DFT results

Crystal & Symmetry & Theory & Modulus of elasticity in shear [GPa] & Young modulus [GPa] \\
\hline
BiCuO$_{3}$ & R3c & r²SCAN & 61 & 159 \\